{"compound": "Al3GaO4", "space_group": "C2", "method": "DFT-r2SCAN", "heat of formation [eV per atom]": -2.4}
{"compound": "B1 InSe", "system": "under uniaxial strain of +3% in the [001] direction", "method": "DFT-HSE06", "D(E) averaged from about 0.2 eV below to about 0.2 eV above EF [states/eV per atom]": 0.372, "mean Fermi velocity ⟨vF⟩ [10⁵ m/s]": 10.33, "energy relative to the unstrained structure [meV atom⁻¹]": 2.423, "applied uniaxial stress (σ > 0 for tension) [GPa]": 0.940}
{"compound": "Mg3Ir2Rh", "space_group": "P4/mmm, tetragonal", "method": "MS-B86bl", "D(E) averaged from about 0.2 eV below to about 0.2 eV above EF [states/eV per atom]": 0.757}
{"compound": "Au2SiS3", "space_group": "Cc, monoclinic", "method": "DFT-PBEsol", "theoretical density [g/cc]": 6.887, "mean distance to the closest neighbouring atom [Å]": 2.200, "cell parameter a [Å]": 6.342, "lattice parameter b [Å]": 12.44, "c lattice constant [Å]": 6.345, "conventional unit cell angle β [degrees]": 92.84}
{"compound": "BiK2LiBr6", "space_group": "R3, rhombohedral", "method": "PET-MAD-S 1.6 (machine-learned potential)", "cell volume per atom [Å³ per atom]": 33}
{"compound": "Al2SrS4", "space_group": "I422, tetragonal", "method": "PBEsol+D3(BJ)", "theoretical smallest direct gap [eV]": 3.708}
{"compound": "MoHf2", "space_group": "P-3m1, trigonal", "method": "DFT (LDA)", "D(E) averaged from about 0.2 eV below to about 0.2 eV above EF [states/eV per atom]": 1.198}
{"compound": "ScAl4N5", "space_group": "I-4m2", "method": "MS0", "electron effective mass m* [m₀]": 0.51}